DFT results

| Formula | Symmetry | Functional | Remark | E_f [eV atom⁻¹] |
|---|---|---|---|---|
| MnFePtNi | Imm2, #44 | r2SCAN | doubtful: it relaxed to a cell whose proportions differ from the given one's by over 8% | -0.2 |
| ordered GaP0.5Sb0.5 | Pmc2_1, #26 | r2SCAN+rVV10 | doubtful: it includes the strain energy of another functional's geometry | -0.3 |
| Pb4ZnSeTe4 | R3m, #160 | SevenNet-l3i5 (machine-learned potential) | - | -0.3 |
| ordered Sn0.5Si3.5C | Cm, #8 | rVV10 | doubtful: it includes the strain energy of another functional's geometry | 0.3 |
| Y4S3O4 | Amm2, #38 | vdW-DF-cx | doubtful: it includes the strain energy of another functional's geometry | -3.2 |
| Zn3Hg2STe4 | R3m, #160 | r2SCAN | - | -0.4 |
| HfTaCN | P3m1 | r2SCAN | - | -0.8 |
| WMo2CrC4 | Cm, #8 | SevenNet-l3i5 (machine-learned potential) | - | -0.1 |
| Ti2CN | P3m1, #156 | PET-OMat-S (machine-learned potential) | - | -1.2 |
| KMnOSe | P4/nmm | r2SCAN+rVV10 | not the ground state; doubtful: it includes the strain energy of another functional's geometry | -1.0 |
| ScSeF | P6_3mc, #186 | r2SCAN | - | -2.8 |
| Mg4Rh2NiAu | R-3m | LDA | doubtful: it includes the strain energy of another functional's geometry | -0.4 |
| NiSiP2 | P-4m2 | LDA | - | -0.3 |
| Ca3SnSe4 | P4/mmm, #123 | r2SCAN | - | -1.8 |
| Hf3Zr2NbN6 | P3m1, #156 | SOGGA11 | - | -1.7 |
| Sr2LaTaO6 | R-3, #148 | r2SCAN | - | -3.4 |
| WMoCo8Al2 | P3m1, #156 | LDA | doubtful: it includes the strain energy of another functional's geometry | -0.2 |
| Fe2Co | Cmcm | r2SCAN | - | -0.1 |
| Cd3ZnSe3Te | Pmm2, #25 | MACE-MPA-0 (machine-learned potential) | - | -0.6 |
| Sc4ZrLi5 | P4/mmm, #123 | r2SCAN+D3(BJ) | - | 0.3 |
| Pt3AgCu2Al2 | Pmmm, #47 | HSE06 | - | -0.7 |
| PbMg2S3 | P3m1, #156 | r2SCAN | - | -1.2 |
| SrCuZnAs2 | C2, #5 | r2SCAN | - | -0.6 |
| MoAsP | P2/c, #13 | r2SCAN | - | -0.4 |